{"compound": "hydroxylated wurtzite ZnO(0001), with 5.6 bridging OH per nm²", "system": "Sn atom (in C3H10NOSn; bonded to O, C and N, and to 2 O of the surface) of the adsorbed product of the step O-SnMe(NMe2)2* + H2O → O-SnMe(NMe2)(OH)* + HNMe2 (earlier: SnMe(NMe2)3 binds at O-H and loses NMe2 as HNMe2), coverage 0.92 per nm²", "method": "HSE06 ΔSCF on r²SCAN+rVV10 geometries", "remark": "its lab check passed, but had no case like this; the slab has an unscreened polarization field; the slab's own field lowers the top's lines by roughly 0.2 eV against the substrate's; its calibration, in a metal, may not carry over; the product may have lower forms", "Sn 3d5/2 BE (vs. E_vac of the adsorbate-free surface, one-point calibration to experiment) [eV]": 489.53}